rutile TiO2 with 2 Y for Ti and 1 O vacancy in 16 formula units, lowest arrangement found, stress-free, space group P1
functional: HSE06 on r²SCAN+rVV10 geometries
remark: not checked against measurements; the rutile cell is partly reconstructed; the rutile cell can't hold a distortion that may lower it
computed energy band gap: 3.72 eV

the gas-phase reaction SiBr2I2 → SiBr2 + I2
functional: CCSD(T)//PBE0-D3(BJ)
remark: not checked against measurements
enthalpy of reaction at 298 K: 279.0 kJ mol⁻¹

amorphous InGaZnO4 with a low mass density of 5.24 g cm⁻³, Zn atom (bonded to 4 O; 2.58 Å from the defect) at interstitial H (charge +1; as a hydroxyl; nearest metals Ga at 2.3 Å, Zn at 2.6 Å, In at 2.6 Å, Zn at 3.1 Å and Zn at 3.4 Å)
functional: LAK on r²SCAN geometries
remark: such values missed their lab check; a learned potential made the glass
⁶⁷Zn C_Q: 32.1 MHz

F-doped anatase TiO2 with 4 F substituting for O and 1 titanium vacancy per 16 formula units, lowest arrangement found, stress-free, space group C2, the ideal anatase cell's axes a ≤ b, single domain at 0 K and fixed strain
functional: DFT-LDA
remark: the same calculation in r2SCAN+rVV10 missed its lab check
average static dielectric constant: 41.5
εs along a: 50.4
b-axis static k value: 50.4
c-axis static κ: 23.7

aqueous [AgI(H2O)], linear, singlet
functional: ωB97M-V/SMD//B3LYP-D4 with no outer waters
HOMO energy: -8.810 eV
LUMO eigenvalue (state may have diffuse character): 0.352 eV
ΔE_solv (continuum model): -83.8 kJ mol⁻¹
total dipole moment: 11.73 D

gaseous PH2Br, name: bromophosphine
functional: binary-encounter-Bethe (BEB) theory on Hartree-Fock orbitals with an ωB97M-V threshold
remark: not checked against measurements
ionization rate constant Kiz for Maxwellian electrons at Te = 2 eV: 2.7e-16 m³/s
ionization rate constant Kiz for Maxwellian electrons at Te = 3 eV: 2.2e-15 m³/s
ionization rate constant Kiz for Maxwellian electrons at Te = 5 eV: 1.4e-14 m³/s
ionization rate constant Kiz for Maxwellian electrons at Te = 10 eV: 6.7e-14 m³/s

α-cristobalite SiO2(101) slab bearing 4.9 NH2 per square nanometer of surface, band of the C-H stretch of CH3 bonded to N (mixed with the antisymmetric C-H stretch of CH3 bonded to C; the higher in wavenumber of 2 such; 2 modes per cell) at the reacting site after the step N-H* + Hf(NEtMe)4 → N-Hf(NEtMe)3* + HNEtMe, 1.6 nm² cell
functional: rev-vdW-DF2
remark: not checked against measurements; one of several forms of this termination; the product may have lower forms
IR band intensity per simulation cell (electric field along the surface normal): 2.3 km/mol

reaction [Cd(OH)3(H2O)]⁻(aq) ⇌ [Cd(OH)4]²⁻(aq) + H⁺(aq)
functional: r²SCAN-D4/SMD//B3LYP-D4 with no outer waters and a literature proton hydration energy
remark: the same calculation in ωB97M-V/SMD missed its lab check; the method's mean absolute error on like measurements is 4.0 log units; a structure keeps a stray imaginary mode
ionisation constant pKa at 25 °C: 17.8